Mg6 O3 S1 Se2 (P1, #1) (ε_biax = +3% in the (100) plane, all other strains zero) was studied in r²SCAN, where its theoretical band gap E_g equals 2.1 eV.

TiZrZn2 (P4/mmm) was studied in HSE, where its elastic tensor component C44 equals 95.74 GPa and its Hill-averaged Poisson ratio equals 0.284.

Within DD-r2SCANH, C2 Sr1 (C2/m, #12) is found to have a theoretical band gap E_g of 5.0 eV.

Bi1 Ga1 In1 N1 (P3m1, #156) was studied in r2SCAN+SOC (remark: doubtful), where its ⟨v_F⟩ equals 7.696 10⁵ m/s.

Within GGA-PBEsol, As1 Be1 Cs2 P1 Rb2 (R3m, #160) is found to have an average volume per atom of 38 Å3/atom.

Within optPBE-vdW, Br2 Ca1 Cl2 In1 Tl1 (Cm, #8) is found to have a hole conductivity effective mass (directional harmonic mean) of 1.198 mₑ and a CaTlInBr4–CaTlInCl4 mixing energy (Cm endmembers as reference) of 2.497 meV/atom.

La2 Ni1 Zn1 (Amm2, #38) (P = 1.5 GPa) was studied in rVV10, where its density of states within about 0.2 eV of the Fermi energy equals 1.067 states/eV per atom and its ⟨v_F⟩ equals 2.414 10⁵ m/s.

Within PBEsol+DMFT, Hf1 N2 Ti2 (Immm, #71) (P = 5 GPa) is found to have a largest screened d-shell local moment in the paramagnetic phase of 0.093 μ_B, a maximum equal-time d-shell moment of 1.504 μ_B and a m*/m_band of 1.138.

Ca1 F8 Pb3 (Pm-3m, #221) was studied in rSCAN (remark: doubtful), where its hole conductivity effective mass (directional harmonic mean) equals 2.461 mₑ.

F4 H2 Hg1 (C2/m, #12) was studied in EV93, where its theoretical band gap E_g equals 3.0 eV.

Cu2 Mn1 S4 Sb1 (I-42m, #121) was studied in PBEsol+DMFT, where its theoretical band gap E_g equals 0.0 eV.

Sn2SeTe (P4/nmm) was studied in LDA, where its average volume per atom equals 29 Å3/atom.